Computed values

Formula	Symmetry	Case	Functional	Remark	Relative total energy (Pm-3m phase taken as zero) [meV/atom]
rhodium germanide	No. 194	-	DFT (PBEsol)	doubtful: it includes the strain energy of another functional's geometry	-150.2
rhombohedral perovskite lanthanum chromite	-	-	SevenNet-0 (machine-learned potential)	not the ground state	-69.90
BiGaO3	R3c	-	DFT (PBE)	doubtful: it includes the strain energy of another functional's geometry	-163.1
rhombohedral potassium niobate	No. 160	-	r2SCAN meta-GGA	doubtful: it includes the strain energy of another functional's geometry	-14.80
SnZrO3	Pm-3m	started as Pmmm	DFT (PBE)	-	0.00
NaNbO3	R3c	-	r2SCAN meta-GGA	-	-34.05
cubic BaZrO3	Pm-3m	started as Amm2	r2SCAN meta-GGA	-	0.00
bcc tin	-	-	DFT-LDA	doubtful	-3.30
LaGaO3	I4/mcm	-	DFT (PBEsol)	-	-45.01
strontium hafnate	No. 127	-	DFT (PBEsol)	-	-29.77
lead titanate	No. 38	-	r2SCAN meta-GGA	-	-14.51
tetragonal perovskite strontium stannate	-	-	DFT (PBEsol)	-	-38.13
CsPbCl3	I4/mcm	-	DFT (PBE)	-	-10.00
tungsten trioxide	No. 113	-	DFT (PBE)	-	-27.40
cesium mercury bromide (CsHgBr3)	No. 194	-	PBE+D3(BJ)	doubtful: it includes the strain energy of another functional's geometry	-9.30
cesium lead fluoride	No. 38	-	SevenNet-0 (machine-learned potential)	-	-6.12